Simulation summary

[r²SCAN] TiSi2 (space group Cmcm), interstitial Re (Re(i)) diffusion, lattice constants a < c < b: Q_Bader(Re), lowest-energy state = -2.74 e, magnetic moment of the rhenium atom in the minimum-energy configuration = 0 Bohr magnetons, ground-state relaxation volume = 30.5 Å3, nearest rhenium-silicon separation in the lowest-energy state = 2.25 Å, nearest rhenium-titanium separation in the lowest-energy state = 2.72 Å
[r²SCAN] rhenium interstitial in amorphous Ru46W28N26, initial guess: largest voids, structure relaxed, mean across sites (remark: a learned potential made the glass): QTAIM charge of Re at the equilibrium position = 0.85 e, atoms-in-molecules (AIM) volume of Re at its stable site = 14.5 Å3, magnetic moment on Re at its relaxed site = 0 Bohr magnetons, distance from Re to its nearest neighbor at rest = 2.01 Å
[r²SCAN] Pt (space group Fm-3m), Re on Pt's site at the coherent twin boundary on (111): Bader charge on Re at the site closest to the fault plane = 1.00 e, d_min(Re–X) at the site nearest the fault plane, X = any neighboring atom = 2.734 Å, Bader charge of Re far from the fault = 1.00 e, dNN(Re) far from the fault = 2.729 Å, defect relaxation volume away from the fault, in the bulk-like region = -1.1 Å3